DFT results

- a-SiO2 surface, OH coverage 4.1 nm⁻², reaction O-H* + O-Hf(MeCp)2(OMe)* → (O)2Hf(MeCp)2* + MeOH (later ligand exchange; following O-H* + Hf(MeCp)2Me(OMe) → O-Hf(MeCp)2(OMe)* + CH4; the grafted Hf is bonded to one O of the surface), surface supercell of 1.45 nm²: RPBE//r2SCAN+rVV10 (remark: not checked against measurements; one patch of a glass that a learned potential made) reaction energy (to the separated products) 0.69 eV, reaction energy (to the separated products, at the best site found) 0.13 eV, reaction energy (to the adsorbed products, before desorption) 0.95 eV, desorption energy of the gaseous product -0.26 eV
- wurtzite GaN (P63mc), Si on N's site, net spin 1 μB at charge +2 and 2 μB at charge +1, in a metastable form at charge +2: DFT-r2SCAN (remark: one charge is never the lowest (negative U); the same atoms are lower as another defect) mass-weighted displacement ΔQ between the charge states (+2/+1) 1.51 amu^½ Å, largest displacement of an atom between the charge states (+2/+1) 0.11 Å
- an O vacancy near the interface of amorphous ZrO2 on amorphous Al2O3, 0.5 Å into the amorphous Al2O3 from interface 2, at a site bonded to 2 Al + 1 Zr: HISS (remark: one site in one model; the same calculation in HSE06 missed its lab check) transition level above valence band of amorphous ZrO2 (+1/0) 3.69 eV
- N dangling bond (backed by two Si and one Ga) near the interface of Si3N4 on the polar faces of Al0.25Ga0.75N, 1.1 Å into the amorphous Si3N4 from interface 1, the metal face, (0001), of Al0.25Ga0.75N against Si3N4, total charge 0, reaction: N• + H2 → N-H + H: DFT-r2SCAN (remark: one path at one site in one model; the released atom ends up bonded, not free; more than one step, with one saddle converged; not checked against measurements) energy of the transition state relative to the neutral dangling bond alone and H2 in the gas 2.01 eV
- 4H-SiC (P6_3mc), magnesium atom occupying a silicon lattice site, 4H phase, silicon k position, q = -2, 1×10²⁶ defects/m³, orientation-averaged, no scattering by free electrons or holes: HSE06 (partly with r2SCAN force constants) + T-matrix and Boltzmann transport (remark: the same calculation in r2SCAN missed its lab check on dopants that give free carriers) lattice thermal conductivity at 300 K (with only the defect's mass change) 464 W/(m K)
- gaseous PO2F⁺, doublet, cation of: fluorodioxophosphorus: ωB97X-D3(BJ) zero-point energy 0.277 eV
- pair of neutral F and Ti atoms in vacuum, state: lowest found, energy reference: free atoms: scalar-relativistic Hartree-Fock (remark: not checked against measurements) interaction energy (0.125 Å apart) 9898.3 eV, interaction energy (0.15 Å apart) 7232.8 eV, interaction energy (0.2 Å apart) 4173.0 eV, interaction energy (0.25 Å apart) 2598.8 eV, interaction energy (0.3 Å apart) 1728.3 eV, interaction energy (0.35 Å apart) 1215.4 eV
- CH3* → CH2* + H* on N/Ti-terminated TiN(100): r2SCAN+rVV10//rev-vdW-DF2 (remark: not checked against measurements) reaction energy (each species adsorbed separately) 1.59 eV
- InGaZnO4 (amorphous), O atom (bonded to 1 In, 1 Ga and 2 Zn; 3.72 Å from the defect) at interstitial H (charge -1; as a hydroxyl; nearest metals Zn at 2.3 Å, Ga at 2.4 Å, Zn at 2.6 Å, Ga at 2.7 Å and Zn at 2.7 Å): DFT-r2SCAN (remark: such values missed their lab check; a learned potential made the glass; the structure isn't a minimum in HSE06; it may ionize in a larger cell; metals trap two of the electrons, and in HSE06 such forms are almost never as stable as charge +1; includes a lasting rearrangement of the glass) quadrupole coupling C_Q of ¹⁷O 1.89 MHz, field-gradient asymmetry η 0.64
- aqueous In-O scission with HCl as the etching species (InF2(H2O)-OIn(OH)2(H2O) cluster for In2O3), via initial addition of the incoming ligand to the metal, 1 M etchant as a preformed complex, 3 added explicit waters: ωB97M-V/SMD//B3LYP-D4 (remark: this method missed its lab check; the metal has fewer neighbors than in many solids, so may react far more easily than its film; the metal may hold too few waters; ωB97M-V's barriers on metals are below measured ones; forms with a further bridge, which can be much lower, were left out) Gibbs energy barrier at 25 °C (largest rise from the reactants or any minimum reached first) 53.4 kJ/mol, log10 of the Eyring rate per bond in s⁻¹ (25 °C, 1 mol/L of preassociated etchant) 3.4
- CaPtSb (Pnma), r²SCAN meta-GGA geometry, axes labelled c, a, b from longest to shortest: DFT-PBEsol product ρλ of resistivity and mean free path (constant mean free path, along a) 26.1 ×10⁻¹⁶ Ω m², product ρλ of resistivity and mean free path (constant mean free path, along b) 12.8 ×10⁻¹⁶ Ω m², product ρλ of resistivity and mean free path (constant mean free path, along c) 25.6 ×10⁻¹⁶ Ω m², product ρλ of resistivity and mean free path (constant mean free path, from the conductivity's mean over directions) 19.3 ×10⁻¹⁶ Ω m²
- interstitial H near the interface of monoclinic HfO2(001) on amorphous SiO2, 1.5 Å into the amorphous SiO2 from interface 1, bonded to 1 O at charge +1, bonded to 1 Hf + 1 Si at charge -1, Fermi level at the VBM of monoclinic HfO2, against H2 molecules: DFT-r2SCAN (remark: one site in one model; not checked against measurements) formation energy (charge +1) -2.65 eV, formation energy (charge -1) 3.74 eV
- Si0.5Ge0.5(100)-(2×1) with one Cl per dimer atom, etch step Cl2(g) → Cl (held as an anion, near the surface but with no covalent bond to it) + Cl (on the site's own Ge and its neighbour Si), with the surface's Ge-Si (the named bond) parted (the first reaction of Cl2 near the Ge-Si dimer bond of (*Si)2(*SiCl)GeCl), Si site, starting bonds (Å): Cl 2.04, Ge 2.38, Ge 2.39, Ge 2.46, cell 1.22 nm²: transition-state theory on HSE06-D3(BJ)//r2SCAN+rVV10 with a ωB97M-V cluster correction (remark: r2SCAN+rVV10 missed its lab check on barriers; another bond may react more easily; one random arrangement of the alloy) log10 of the rate of crossing the barrier in s⁻¹ (from the gas at 1 Torr, per free site, 25 °C) -10.5, log10 of the rate of crossing the barrier in s⁻¹ (from the gas at 1 Torr, per free site, 250 °C) -4.9, log10 of the rate of crossing the barrier in s⁻¹ (from the gas at 1 Torr, per free site, 600 °C) -1.8, log10 of the rate constant of crossing the barrier in s⁻¹ (from the adsorbed state, 25 °C) -3.4, log10 of the rate constant of crossing the barrier in s⁻¹ (from the adsorbed state, 250 °C) 3.1
- gaseous CoCp(CO), name: carbonyl(cyclopentadienyl)cobalt: binary-encounter-Bethe (BEB) theory on Hartree-Fock orbitals with an ωB97M-V threshold (remark: not checked against measurements; Hartree-Fock's electronic state may differ from DFT's) total electron-impact ionization cross section at 8 eV 0.0491 Å², total electron-impact ionization cross section at 10 eV 0.467 Å², total electron-impact ionization cross section at 12 eV 1.26 Å², total electron-impact ionization cross section at 15 eV 2.36 Å², total electron-impact ionization cross section at 20 eV 5.11 Å², total electron-impact ionization cross section at 30 eV 9.75 Å²
- bare W(110), reaction Hf(MeCp)2Me(OMe) → Hf(MeCp)2(OMe)* + Me* (Hf(MeCp)2Me(OMe) = methoxo(methyl)bis(methylcyclopentadienyl)hafnium) at a full inhibitor layer of pyridine (bound by pyridine → C5H4N* + ½ H2; 4.7 per nm²), less one molecule per cell,, 1.48 nm² cell, gas at 10 Pa: transition-state theory on optB88-vdW//r2SCAN+rVV10 (remark: not checked against measurements; with estimated vibrations) log10 of the rate constant of the reaction from the adsorbed state in s⁻¹ (250 °C) -10.1
- Au2Be (I4/mmm): RPBE + Boltzmann transport (remark: the same calculation in r2SCAN missed its lab check) phonon-limited resistivity at 295 K (along a) 9.18 μΩ cm, phonon-limited resistivity at 295 K (along c) 9.04 μΩ cm, phonon-limited resistivity at 295 K (averaged over directions) 9.13 μΩ cm
- β-Si3N4(0001) with NH2 and NH coverages of 6.0 and 6.0 nm⁻², band of the scissor of NH2 bonded to Si (one mode per cell) at the reacting site after the step N-H* + SiMe3Cl → N-SiMe3* + HCl, simulation cell of 1.5 nm²: DFT-PBEsol (remark: such values missed their lab check in r2SCAN+rVV10; the product may have lower forms) harmonic wavenumber 1440 cm-1
- Si,C-codoped wurtzite Al0.75Sc0.25N with 2.08% of the cation sites occupied by Si and 2.08% of the anion sites by C, stress-free, Al35Sc12SiCN47 SQS supercell, one configuration: DFT-PBEsol (remark: not checked against measurements) lattice constant a 3.227 Å, lattice constant c 4.986 Å
- interstitial H in amorphous Ga-Zn oxide (Ga:Zn = 5:1), charge -1, with H bonded to Ga at 1.55 Å, Zn at 2.02 Å, and 2.69 Å from the nearest O: DFT-r2SCAN (remark: a learned potential made the glass; this method's wavenumbers just missed their lab check) highest harmonic wavenumber of H 1936 cm-1, Bader charge of H -0.37 e
- clean (0001) surface of ruthenium, reaction Hf(NEtMe)4 → C12H31HfN4* + H* (by C-H scission; Hf(NEtMe)4 = tetrakis(ethylmethylamido)hafnium) at a full inhibitor layer of acetylacetone (enol) (bound by Hacac → C5H7O2* + ½ H2; 2.5 per nm²), A = 1.57 nm², P = 10 Pa: transition-state theory on r2SCAN+rVV10 (remark: not checked against measurements; a product has no bond to the surface, and might desorb; an unconfirmed saddle; assumes that the H is carried off; the inhibitors move aside, over an unknown barrier; with estimated vibrations) log10 of the net rate per site in s⁻¹, ignoring competing reactions (150 °C) -12.2, log10 of the net rate per site in s⁻¹, ignoring competing reactions (250 °C) -11.2, log10 of the net rate per site in s⁻¹, ignoring competing reactions (350 °C) -10.5
- intermediate in the aqueous oxidation of the Si-Si bond of Si(OH)2-Si on an edge of a ten-atom cage cut from silicon and capped with H, as on a (100) face (a cluster model of silicon) by H2O2, 3 further explicit waters, etchant at 1 mol/L, multistep oxidation; at this point: adduct: ωB97M-V/SMD//B3LYP-D4 Si-Si Wiberg bond order (bond to the leaving group) 0.83, intrinsic atomic orbital charge on the central Si 1.23 e, intrinsic atomic orbital charge on the leaving Si -0.06 e
- reaction H2* → 2 H* on Si-terminated tetragonal MoSi2(112) precovered with 12.1 Si per nm², A = 1.24 nm²: harmonic transition-state theory on RPBE//rev-vdW-DF2 (remark: the surface itself rearranges; the layer rearranges into a lower form than its reference) log10 of the forward rate constant in s⁻¹ (200 °C) 1.8, log10 of the forward rate constant in s⁻¹ (300 °C) 3.2, log10 of the forward rate constant in s⁻¹ (400 °C) 4.1, log10 of the backward rate constant in s⁻¹ (300 °C, per site at unit coverages) -2.2, log10 of the reaction probability per collision from the gas (300 °C) -9.1
- amorphous phase of In-Ga-Zn-O with 2:2:1 cation stoichiometry, O atom (neighbours Ga at 1.88 Å (which has 5 O), In at 2.09 Å (5 O), In at 2.23 Å (6 O)), pristine, quenched model 1, 1 eV broadening, energies calibrated against the measured ZnO peak: r2SCAN with half a core hole (remark: not checked against measurements; a learned potential made the glass) peak cross-section of the O K-edge absorption (1st of 2 peaks) 0.80 Mb, peak cross-section of the O K-edge absorption (2nd of 2 peaks) 0.99 Mb
- gaseous Te(OH)2, name: dihydroxotellurium: binary-encounter-Bethe (BEB) theory on Hartree-Fock orbitals with an ωB97M-V threshold (remark: not checked against measurements) peak total electron-impact ionization cross section 8.00 Å², electron energy at the peak of the ionization cross section 74 eV